{"compound": "PDMAT on a bare Pd(111) slab", "system": "coverage 0.95 per nm², intact", "method": "r2SCAN+rVV10", "remark": "partly dissociated, with a bond stretched by over 18%", "shortest bond from adsorbate Ta to surface Pd [Å]": 2.79, "shortest bond from adsorbate N to surface Pd [Å]": 2.08, "largest change in Ta-N bond length on adsorption [Å]": 0.380, "largest change in C-N bond length on adsorption [Å]": 0.024, "largest change in C-H bond length on adsorption [Å]": 0.019}